* Hf$_{2}$Mn$_{3}$Ir (space group No. 166): HSE06 (remark: not the ground state) theoretical band gap 0.00 eV
* Sr$_{2}$AuSb (space group No. 139): N12-SX theoretical band gap 0.79 eV
* Be3Cd2Zn2S7 (space group R3m): GW (G0W0@r2SCAN) theoretical band gap 3.03 eV
* Mg$_{3}$Hg$_{3}$S$_{4}$Se$_{2}$ (space group No. 156): HSE06 theoretical band gap 0.88 eV
* In$_{3}$P$_{2}$Sb (space group No. 8): HISS theoretical band gap 0.60 eV
* ZnAs$_{2}$ (space group No. 164): HSE06 theoretical band gap 0.00 eV; vs measured: ZnAs2 (P21/c): band gap 0.9 eV (298 K)
* 3R-WS2 (space group R3m): DSH theoretical band gap 1.60 eV; vs measured: optical gap 2.07 eV (3R)
* Cd2ZnO3 (space group Cc), at 10 GPa: r2SCAN50 theoretical band gap 4.62 eV
* ZrMoNbN$_{3}$ (space group No. 156): HSE12s theoretical band gap 0.00 eV
* BaCaMg$_{2}$ (space group No. 12): optB88-vdW theoretical band gap 0.00 eV
* TiNbCoAl$_{5}$ (space group No. 123): HISS theoretical band gap 0.00 eV
* ZnPbP$_{2}$ (space group No. 122), in the unit cell of ZnSnP$_{2}$: rMS-RPBEl theoretical band gap 0.19 eV
* Ta3Ru2In3 (space group P-62m): SCAN+rVV10 theoretical band gap 0.00 eV
* LiMgRhH6 (space group F-43m): WC theoretical band gap 2.61 eV
* MgZn$_{3}$Se$_{4}$ (space group No. 6): HSE06 theoretical band gap 2.57 eV
* W4Mo (space group P-1): BEEF-vdW theoretical band gap 0.00 eV